Simulation summary

Task: estimate the r2SCAN result for TiC(111)/4H-SiC(0001) interface with interstitial chlorine (3.05×10¹⁴ atoms/cm²) (remark: the cell has a built-in field; a lone dopant may differ; an idealized interface; this method failed its lab check on Si and Ge).
Answer: barrier height for electrons (ΦB,n) 0.81 eV and valence-band Schottky barrier 1.79 eV

Task: estimate the r2SCAN+rVV10 with HSE06 band edges result for the interface between NiAl(110) and Zr-terminated SrZrO3(101).
Answer: n-type barrier height 2.06 eV

Q: What does r2SCAN with HSE06 band edges give for Pt3Si on SiGe(110)?
A: The n-type barrier height is 0.82 eV and the p-type barrier height is 0.22 eV.

Q: What does r2SCAN+rVV10 with HSE06 band edges give for a Hf(0001) (P63/mmc) contact to Dy2O3(110) (Ia-3) (remark: this method failed a lab check: a barrier's change between two metals on one substrate; 4f levels left out)?
A: The n-type barrier height is 1.11 eV and the p-type barrier height is 4.38 eV.